{"compound": "pristine monoclinic HfO₂(1̄11)", "system": "surface Hf atom (bonded to 6 O, and to Br of the adsorbate; 1.1 Å below the adsorbate-free surface's top heavy atom) beside intact adsorbed HBr, 0.76 nm⁻² coverage", "method": "HSE06 ΔSCF on r2SCAN+rVV10 geometries", "remark": "its lab check passed, but had no case like this; at best metastable, as a reacted form is lower; less sure for a transition metal in a compound", "Hf 4f7/2 binding energy shift relative to the substrate peak [eV]": 0.31}